1. NbRh5 (space group Cmmm), (100) surface, 5.7 Å film: HISS density of states within about 0.2 eV of the Fermi level 0.987 states/eV per atom
2. CoMnNbHf (space group F-43m): r²SCAN+rVV10 density of states within about 0.2 eV of the Fermi level 0.493 states/eV per atom, mean Fermi velocity 3.687 10⁵ m/s, spin polarisation near the Fermi level 61.97 %, largest spin moment on one atom 1.405 μB
3. AlPt4Sc2Ge (space group Amm2): optB88-vdW density of states within about 0.2 eV of the Fermi level 0.291 states/eV per atom
4. Sc5ZrN6 (space group C2/m), (010) surface, 14.3 Å film: r²SCAN density of states within about 0.2 eV of the Fermi level 0.162 states/eV per atom
5. ScNiAl (space group P-62m), (10-10) surface, 5.9 Å film: PBEsol density of states within about 0.2 eV of the Fermi level 0.894 states/eV per atom
6. ordered Ga0.7Al0.3(110) surface (space group C2/m), 15.3 Å film: r²SCAN+D4 density of states within about 0.2 eV of the Fermi level 0.389 states/eV per atom
7. Ir3Y2LaMg3 (space group Amm2): PBEsol density of states within about 0.2 eV of the Fermi level 0.509 states/eV per atom, shear modulus (Hill average) 38.12 GPa, Young's modulus (Hill average) 100.9 GPa, Poisson's ratio (Hill average) 0.324, longitudinal speed of sound in a polycrystal 4.110 km/s, transverse speed of sound in a polycrystal 2.098 km/s
8. Y3AsS2 (space group Immm): PBEsol density of states within about 0.2 eV of the Fermi level 0.366 states/eV per atom, shear modulus (Hill average) 55.74 GPa, Young's modulus (Hill average) 139.9 GPa, Poisson's ratio (Hill average) 0.255, longitudinal speed of sound in a polycrystal 5.694 km/s, transverse speed of sound in a polycrystal 3.267 km/s